First-principles data

Ga2Al4PNAs4 (Cm) by MS-PBEl (remark: doubtful: it includes the strain energy of another functional's geometry) -> energy of mixing from GaAl2NAs2 and GaAl2PAs2 in the Imm2 structure 24.15 meV/atom